the reaction CuCl* + Al* → AlCl* + Cu* on Al-terminated θ-CuAl2(001) precovered with 15.7 Al per nm², 1.46 nm² cell
functional: RPBE//rev-vdW-DF2
remark: the surface itself rearranges; an adsorbed state may be short-lived; the barrier may be too low, as DFT didn't follow the whole path; only an estimate, as no saddle converged
reverse activation barrier from the separately adsorbed products: 0.87 eV

AlN(10-10) with 1 ML of NH2 on Al and 1 ML of H on N (1 ML = one per top-layer atom of that element), surface N atom (bonded to 3 Al, and to Al of the adsorbate; 1.7 Å below the adsorbate-free surface's top heavy atom) beside the adsorbed product of the step N-AlMeCl* + NH3 → N-AlCl(NH2)* + CH4 (earlier: AlMe2Cl monomer binds at N-H and loses Me as CH4), coverage 1.08 per nm²
functional: r²SCAN+rVV10
remark: the product may have lower forms
shortest bond length N-Al: 1.89 Å
longest bond length N-Al: 1.91 Å
bond length N-Al (to the adsorbate): 1.89 Å